Simulation summary

We ran PBE+U on GdRuAu2Cu8 (P63/mmc) and found that its largest spin moment on one atom is 6.910 μB.